When an S vacancy (charge 0; 1.5 Å into the monolayer WS2 from the interface; nearest its centre are W at 2.3 Å, W at 2.4 Å and W at 2.5 Å) in a stack of amorphous HfO2/monolayer WS2 stack is calculated with PBEsol on HSE06+D3(BJ) geometries (remark: atoms' shifts narrowly missed their lab check; one small model of the interface), the defect-induced W 4f BE shift in the initial-state approximation (one atom, 4.1 Å from the defect center) is 0.02 eV and the defect-induced O 1s BE shift in the initial-state approximation (one atom, 4.3 Å from the defect center) is 0.01 eV.